First-principles data

1. Ta₄Pd₅Au [Cmmm]: DFT (LDA) DOS within ~0.2 eV of EF 0.616 states/eV per atom
2. Ru3Ni2 [Cmmm]: OFR2 DOS within ~0.2 eV of EF 1.296 states/eV per atom